| Compound | Symmetry | System | Functional | Remark | Result |
|---|---|---|---|---|---|
| CuRh5 | #123 | (110)-oriented surface, film thickness 5.7 Å | r2SCAN | - | mean NN distance 2.592 Å; film thickness (nucleus to nucleus) 3.707 Å; shortest interatomic distance 2.552 Å |
| Al4NiRh2 | #166 | - | PBEsol | - | bulk modulus B_0 164 GPa |
| ordered PbS0.5Se0.5 | #129 | neutral Se_S center, 32-atom supercell, elemental reference states | rMS-RPBEl | doubtful: it includes the strain energy of another functional's geometry | E_form -0.07 eV |
| ZnSc4 | #139 | Ga_Zn center, 1-in-5 replacement | optPBE-vdW | - | substitutional energy -0.59 eV |
| Ta3Nb2N5 | P-6m2 | neutral N interstitial, 40-atom cell | r²SCAN+SOC | - | DOS within ~0.4 eV of E_F 0.106 states/eV per atom |
| BiScSe3 | #11 | - | LDA | doubtful: it includes the strain energy of another functional's geometry | enthalpy of formation -1.06 eV per atom |
| TiPSe | - | film with its surfaces parallel to the (001) planes, ≈12-Å-thick layer with the outermost Se substituted by S, indices in the ordered crystal's lattice basis | PBEsol | - | mean NN distance 2.476 Å; thickness between the outermost atoms 10.50 Å; shortest interatomic distance between a substituted site and the remainder of the film 2.551 Å |
| NH4At | #215 | (110)-oriented surface, film thickness 9.2 Å | r2SCAN | - | computed direct gap E_g,dir 2.847 eV |
| ZrHf2Sc3N6 | #12 | (010)-oriented surface, film thickness 4.8 Å | HSE06 | - | computed energy band gap 0.00 eV |
| LaSeO3F | #11 | (010)-oriented surface, film thickness 11.1 Å | PBEsol | doubtful: the cells may differ in a second way, such as a distortion that only some of them made, so their differences needn't come from the stated change | computed energy band gap 3.89 eV |
| Ge5Si7 | #3 | neutral V_Si center (site 3 of 5), supercell size: 48 atoms, chemical potential limit: Ge-rich | PBEsol | - | E_form 2.81 eV |
| Mn2Pt6Ni | Fmmm | (001) surface, 11.6 Å film | SOGGA | not the ground state | computed energy band gap 0.00 eV |
| Sc4PdGa3 | Pmm2 | neutral Sc-on-Ga antisite (site 2 of 3), 32-atom cell, from the pure elements | HSE06 | doubtful: it includes the strain energy of another functional's geometry | E_form 1.98 eV |
| GaZnNi2Sc4 | #166 | - | HSEsol | - | DOS within ~0.2 eV of E_F 0.511 states/eV per atom |
| TiMnSb | P63/mmc | - | PBEsol | - | average volume per atom 15.9 Å³ per atom |
| calcium tellurate | #60 | N_O center (next to 2 Te), 1-in-32 replacement | HSE06 | - | computed largest E_g near the Fermi energy 3.136 eV; computed highest occupied to lowest unoccupied eigenvalue gap 3.136 eV; total magnetization of the cell 1 Bohr magnetons; largest local magnetic moment (spin contribution) 0.753 Bohr magnetons |
| TaZr2Hf2S10 | #164 | neutral V_S center (site 5 of 5), 45-atom supercell, elemental reference states | HSE06+D3(BJ) | doubtful: it includes the strain energy of another functional's geometry | E_form 4.95 eV |
| MoMg3N4 | #12 | neutral V_Mg center (site 2 of 2), periodic cell with 48 atoms | PBEsol | doubtful: the moment doesn't fit the electron count, so bands are partly filled on this k-mesh | total magnetization of the cell 1.633 Bohr magnetons; largest local magnetic moment (spin contribution) 0.181 Bohr magnetons |
| AlAgLa4 | #123 | (110)-oriented surface, film thickness 10.9 Å | vdW-DF-cx | doubtful: it includes the strain energy of another functional's geometry | surface energy σ 1.06 J/m2 |
| InNi6Sb | #123 | neutral Sb_Ni center (next to 8 Ni and 4 Sb), periodic cell with 32 atoms | r²SCAN+rVV10 | doubtful: the average over energy may be far from the value at the Fermi level itself, and can even change the other way | DOS within ~0.4 eV of E_F 0.624 states/eV per atom |
| Hg2SeTe | Pmn21 | (100) surface, 9.0 Å film | r2SCAN | - | EA 4.42 eV |
| MgCa2Se3 | #71 | P_Se center (site 2 of 2), 1-in-15 replacement | r2SCAN | - | substitutional energy 3.23 eV |
| AlSr2O4 | #139 | (001)-oriented surface, film thickness 18.7 Å | HISS | - | work function Φ 5.13 eV |
| Zn4Ag | #71 | (110)-oriented surface, film thickness 9.2 Å | r2SCAN | - | DOS within ~0.2 eV of E_F 0.284 states/eV per atom |
| CuLaO3 | #40 | - | r²SCAN-L | - | electron effective mass m* 2.46 m0 |
| Co4Rh2Ir | #12 | (100)-oriented surface, film thickness 4.2 Å | PBEsol | - | DOS within ~0.2 eV of E_F 1.356 states/eV per atom; degree of spin polarisation around E_F -30.33 %; largest local magnetic moment (spin contribution) 1.885 Bohr magnetons |
| InCuAuTi | #216 | - | r2SCAN | - | average volume per atom 16.6 Å³ per atom |
| WVSi4 | #123 | (101)-oriented surface, film thickness 8.8 Å | r2SCAN | - | DOS within ~0.2 eV of E_F 0.563 states/eV per atom |
| AgPdPtB | #160 | (11-20)-oriented surface, film thickness 9.2 Å | BLYP | doubtful: it includes the strain energy of another functional's geometry | surface energy σ 0.95 J/m2 |
| VWTa2S8 | #187 | - | r²SCAN+D3(BJ) | - | degree of spin polarisation around E_F -15.60 %; largest local magnetic moment (spin contribution) 1.004 Bohr magnetons |
| Au2YMg | #225 | In_Mg center, 1-in-8 replacement | r²SCAN+SOC | - | DOS within ~0.4 eV of E_F 0.454 states/eV per atom |
| ULaAs2 | #123 | - | PBEsol | - | DOS within ~0.2 eV of E_F 1.938 states/eV per atom; mean carrier speed at the Fermi energy 1.113 10⁵ m/s; degree of spin polarisation around E_F 83.66 %; Voigt–Reuss–Hill shear modulus 43.10 GPa; VRH Young's modulus 110.3 GPa; elastic constant C11 133.8 GPa |